Simulation summary

Calculations on BaAlGeH (P3m1) (biaxially strained by +1% in the (0001) plane) with CHGNet 0.3.0+D3(BJ) (machine-learned potential) yield a strain energy per atom of 0.948 meV per atom and an average in-plane stress (tensile positive) of 0.687 GPa.

With optB86b-vdW, we obtain for cubic antiperovskite Na3OCl (biaxially strained by +1% in the (001) plane) a strain energy per atom of 0.840 meV per atom and an average in-plane stress (tensile positive) of 0.823 GPa.

With r2SCAN, we obtain for loellingite FeAs2 (+3% [100] uniaxial strain) a strain energy per atom of 11.85 meV per atom and a uniaxial stress (tension positive) of 8.462 GPa.

Calculations on ordered Mg0.5Hg0.5S (P-4m2) (-3% [001] uniaxial strain) with PET-MAD-S 1.6+D3(BJ) (machine-learned potential) yield a strain energy per atom of 1.322 meV per atom and a uniaxial stress (tension positive) of -0.566 GPa.

With PBEsol, we obtain for GaAlN2 (P4/mmm) (+1.5% uniaxial strain along [110], other dimensions held) a strain energy per atom of 2.115 meV per atom and a uniaxial stress (tension positive) of 5.507 GPa.

With MEAM (force field), we obtain for rock-salt NbC (biaxially strained by -0.8% in the (111) plane) a strain energy per atom of 2.968 meV per atom and an average in-plane stress (tensile positive) of -5.054 GPa.

Calculations on BN (Fmm2) (+1% biaxial strain in the (010) plane, other dimensions held) with vdW-DF-cx yield a strain energy per atom of 5.854 meV per atom and an average in-plane stress (tensile positive) of 10.41 GPa.

Calculations on delafossite CuGaO2 (R-3m) (biaxially strained by +2.4% in the (0001) plane) with PET-OMat-S (machine-learned potential) yield a strain energy per atom of 9.640 meV per atom and an average in-plane stress (tensile positive) of 5.449 GPa.

With revPBE+D3(BJ), we obtain for BaAlSiH (P3m1) (-2.4% [0001] uniaxial strain, lateral dimensions fixed) a strain energy per atom of 2.507 meV per atom and a uniaxial stress (tension positive) of -1.582 GPa.

Calculations on SrGaSiH (P3m1) ((0001) plane strained biaxially by +3.6%, remaining dimensions unchanged) with PBEsol yield a strain energy per atom of 24.85 meV per atom and an average in-plane stress (tensile positive) of 5.742 GPa.

With PBE+D3(BJ), we obtain for ordered CdS0.5Te0.5 (P-4m2) ((001) plane strained biaxially by +1.5%, remaining dimensions unchanged) a strain energy per atom of 3.427 meV per atom and an average in-plane stress (tensile positive) of 1.448 GPa.

Calculations on BeZn2S2Se (P3m1) (biaxially strained by -1.5% in the (0001) plane) with PET-OMat-S (machine-learned potential) yield a strain energy per atom of 3.885 meV per atom and an average in-plane stress (tensile positive) of -2.202 GPa.

Calculations on SrGaGeH (P3m1) (biaxially strained by +2% in the (0001) plane) with PET-MAD-S 1.6 (machine-learned potential) yield a strain energy per atom of 5.827 meV per atom and an average in-plane stress (tensile positive) of 2.398 GPa.

With PBE+D4, we obtain for wurtzite AlN (P63mc) (-0.5% biaxial strain in the (0001) plane) a strain energy per atom of 0.812 meV per atom and an average in-plane stress (tensile positive) of -2.368 GPa.

Calculations on rock-salt PbSe (Fm-3m) (-1.6% biaxial strain in the (001) plane) with PBEsol yield a strain energy per atom of 7.302 meV per atom and an average in-plane stress (tensile positive) of -2.627 GPa.

Calculations on ordered ZnS0.5Se0.5 (P-4m2) ((001) plane strained biaxially by +4.5%, remaining dimensions unchanged) with PET-OMAD-S (machine-learned potential) yield a strain energy per atom of 35.84 meV per atom and an average in-plane stress (tensile positive) of 5.599 GPa.

With PET-MAD-S 1.6 (machine-learned potential), we obtain for B2AsSb (R3m) (biaxially strained by +4.5% in the (11-20) plane) a strain energy per atom of 52.32 meV per atom and an average in-plane stress (tensile positive) of 10.78 GPa.

Calculations on cristobalite-type BAsO4 (I-4) (+1.5% biaxial strain in the (001) plane) with PBE+D3(BJ) yield a strain energy per atom of 0.791 meV per atom and an average in-plane stress (tensile positive) of 0.955 GPa.

Calculations on bcc Li ((001) plane strained biaxially by +1.6%, remaining dimensions unchanged) with PET-OMAD-S (machine-learned potential) yield a strain energy per atom of 0.832 meV per atom and an average in-plane stress (tensile positive) of 0.403 GPa.

Calculations on cubic ZnS (biaxially strained by +1.2% in the (001) plane) with PBE yield a strain energy per atom of 1.349 meV per atom and an average in-plane stress (tensile positive) of 1.029 GPa.

With rigid-ion Morse (force field), we obtain for rutile SnO2 (P42/mnm) (+1.5% biaxial strain in the (001) plane) a strain energy per atom of 6.703 meV per atom and an average in-plane stress (tensile positive) of 5.826 GPa.

Calculations on GaBAs2 (P-4m2) ((001) plane strained biaxially by +2%, remaining dimensions unchanged) with PBE yield a strain energy per atom of 8.821 meV per atom and an average in-plane stress (tensile positive) of 3.694 GPa.

With bond-order (force field), we obtain for ZnTe (biaxially strained by +0.5% in the (111) plane) a strain energy per atom of 0.417 meV per atom and an average in-plane stress (tensile positive) of 0.484 GPa.

With MS2, we obtain for ordered Ge0.25Si0.75 (P-4m2) (biaxially strained by +3.6% in the (110) plane) a strain energy per atom of 27.72 meV per atom and an average in-plane stress (tensile positive) of 5.731 GPa.